GGA-PBE predicts that the Al_Zn defect in Hf2CuZnSi4 (space group P-4m2) (1 in every 4 substituted) has a density of states within about 0.4 eV of the Fermi level of 0.186 states/eV per atom.
GGA-PBEsol predicts that Sn3WO8 (space group Immm) has a density of states within about 0.4 eV of the Fermi level of 0.229 states/eV per atom, a shear modulus (Hill average) of 81.23 GPa, a Young's modulus (Hill average) of 208.8 GPa, a highest zone-centre vibration of the computed cell of 674.8 cm⁻¹, a Poisson's ratio (Hill average) of 0.285 and a longitudinal speed of sound in a polycrystal of 5.989 km/s.
r²SCAN predicts that the Li_Cu defect in MoIrCuAl6 (space group Cm) (1 in every 4 substituted) has a density of states within about 0.4 eV of the Fermi level of 0.424 states/eV per atom.
GGA-PBEsol predicts that a neutral Pt vacancy in Pt2ZnAg (space group P4/mmm) (32-atom cell) has a density of states within about 0.4 eV of the Fermi level of 0.467 states/eV per atom.
GGA-PBE gives the O_F defect (5-fold site) in tetragonal perovskite CsAgF3 (with 8.33% oxygen) a density of states within about 0.4 eV of the Fermi level of 0.387 states/eV per atom.
GGA-PBEsol gives Th2Ga (space group I4/mcm) a density of states within about 0.4 eV of the Fermi level of 1.047 states/eV per atom.
GGA-PBEsol gives S (sulfur) (space group Pm-3m) a density of states within about 0.4 eV of the Fermi level of 0.452 states/eV per atom.
optB88-vdW gives the In_Hf defect in WHfSTe3 (space group P3m1) (1 in every 4 substituted) a density of states within about 0.4 eV of the Fermi level of 0.335 states/eV per atom.
GGA-PBE gives MoRe3S4Te4 (space group R3m) (remark: doubtful) a density of states within about 0.4 eV of the Fermi level of 0.258 states/eV per atom.
r²SCAN gives the V_Si[0] defect (next to 3 Mo, 5 Si and 2 W) in WMoSi4 (space group Cmmm) (supercell size: 48 atoms) a density of states within about 0.4 eV of the Fermi level of 0.242 states/eV per atom.
r²SCAN predicts that the W_V defect in Nb4V2C3 (space group C2/m) (with 12.5% tungsten) has a density of states within about 0.4 eV of the Fermi level of 0.479 states/eV per atom.
GGA-PBE gives the P_Si defect (next to 2 C) in Si3C (space group P-4m2) (with 8.33% phosphorus) a density of states within about 0.4 eV of the Fermi level of 0.152 states/eV per atom.
GGA-PBEsol gives the Sn_Ge defect (next to 1 Ge, 4 Si and 5 W) in WGeSi (space group Amm2) (with 25% tin) a density of states within about 0.4 eV of the Fermi level of 0.226 states/eV per atom.
rVV10 predicts that a neutral Pb-on-Sn antisite in PbSnSe2Te (space group R3m) (35-atom cell) has a density of states within about 0.4 eV of the Fermi level of 0.519 states/eV per atom.
GGA-PBEsol predicts that NbW2Mo (space group Pmmm) has a density of states within about 0.4 eV of the Fermi level of 0.459 states/eV per atom.
r2SCAN+D4 gives the V_B[0] defect in EuB6 (europium hexaboride) (space group Pm-3m) (supercell size: 28 atoms) (remark: doubtful) a density of states within about 0.4 eV of the Fermi level of 0.398 states/eV per atom and a spin polarisation near the Fermi level of 68.01 %.
r²SCAN predicts that the Y_Hf defect (6-fold site) in Hf2S2SeTe (space group P3m1) (1 in every 8 substituted) has a density of states within about 0.4 eV of the Fermi level of 0.205 states/eV per atom.
WC gives BaNiS2 (space group P4/nmm) a density of states within about 0.4 eV of the Fermi level of 0.565 states/eV per atom.
GGA-PBEsol predicts that the Sb_Si defect in Be2YNbSiGe (space group P3m1) (with 25% antimony) has a density of states within about 0.4 eV of the Fermi level of 0.286 states/eV per atom.
r²SCAN predicts that AgAu (space group P4/mmm) has a density of states within about 0.4 eV of the Fermi level of 0.257 states/eV per atom, a shear modulus (Hill average) of 29.14 GPa, a Young's modulus (Hill average) of 81.30 GPa, a highest zone-centre vibration of the computed cell of 158.2 cm⁻¹, an energy of mixing from Ag and Au in the Fm-3m structure of -78.56 meV/atom and a Poisson's ratio (Hill average) of 0.395.
LDA gives a sheet of NbSSe (remark: doubtful) a density of states within about 0.4 eV of the Fermi level of 0.657 states/eV per atom.
r²SCAN predicts that SnGe3 (space group R3m) has a density of states within about 0.4 eV of the Fermi level of 0.049 states/eV per atom.
r²SCAN gives the Pb_Al defect (12-fold site) in Pt3Zn3Al2 (space group Pm) (1 in every 8 substituted) a density of states within about 0.4 eV of the Fermi level of 0.277 states/eV per atom.
rVV10 predicts that P substituting for Te (site 4 of 8) in VMo3Te8 (space group Pm) (1 in 16) has a density of states within about 0.4 eV of the Fermi level of 0.476 states/eV per atom.